Simulation summary

Co₃LaP₂ (space group C2/m)
functional: DFT-r2SCAN
ΔEf: -0.75 eV/atom

V4Rh5As5 (space group I-4)
functional: DFT-r2SCAN
energy separation between the two highest valence bands: 0.02 eV

Sn₄PdIr₂ (space group R3̄m)
functional: DFT-r2SCAN
unscreened intraband plasma energy: 5.52 eV
minimum Drude plasma frequency over polarization directions: 3.28 eV
lowest plasmon energy ħω_pl: 15.83 eV
−Re(ε)/Im(ε) at a wavelength of 633 nm: 0.13
solar energy absorption of an opaque layer: 41 %
daylight transmittance of a 10 nm film: 31 %

NdMg2Cu9 (space group P63/mmc)
functional: DFT-r2SCAN
electronic density of states at the Fermi level N(EF): 0.37 per eV per atom

CsC₃N₃Se₃ (space group C2/c)
functional: r2SCAN+rVV10
electron occupation of the 4p subshell per selenium atom: 3.9
VBM-referenced center of mass of the occupied Se 4p partial DOS: -2.68 eV

TiRbCsS₃ (space group C2/m)
functional: r2SCAN+rVV10
ratio of bulk modulus to shear modulus: 2.28
longitudinal sound velocity: 3.17 km s⁻¹
transverse sound velocity: 1.67 km s⁻¹
vm: 1.87 km s⁻¹
Debye temp.: 174 K
minimum phonon thermal conductivity: 0.36 W/m-K

GaBiSr₃O₆ (space group P2₁/c)
functional: DFT-r2SCAN
hole effective mass along the a axis: 0.81 m_0
hole effective mass perpendicular to the ab plane: 1.2 m_0

BiGaCa₂Sb (space group Pmmn)
functional: r2SCAN+rVV10
magnetic moment: 0.00 μ_B/atom

InPd₇Sb₂P₂ (space group I4/mmm)
functional: DFT-r2SCAN
spectral reflectance R(λ) at 450 nm: 64 %
spectral reflectance R(λ) at 550 nm: 67 %
spectral reflectance R(λ) at 633 nm: 69 %
spectral reflectance R(λ) at 650 nm: 70 %

La2YMgC (space group P4/mmm)
functional: DFT-r2SCAN
B0: 54 GPa

NbRb₃Po₂Se₂ (space group Fmm2)
functional: r2SCAN+rVV10 shifted to the HSE06 gap
computed onset–gap separation (E_onset − E_gap): 0.03 eV
direct absorption onset at α = 10 μm⁻¹: 2.38 eV
absorption coefficient at 589 nm from direct transitions: 4.0 per μm
ideal solar cell efficiency for a 0.5 μm thick absorber with direct absorption only: 25.1 %

Zn₂CuV (space group P4/mmm)
functional: DFT-r2SCAN
resistivity–mean free path product along the worst axis: 19.2 ×10⁻¹⁶ Ω m²